DFT results

Within r2SCAN+rVV10, the band of the antisymmetric C-H stretch of CH3 bonded to C (4 modes per cell) at the reacting site after the step O-H* + Hf(MeCp)2Me(OMe) → O-Hf(MeCp)2Me* + MeOH on α-cristobalite SiO2(101) surface with 4.9 single silanol groups per nm² (1.6 nm² cell) (remark: the product may have lower forms) is found to have a mean length of the stretching bonds of 1.093 Å and a Cartesian force constant between the bond's two atoms (along the bond) of 29.9 eV/Å².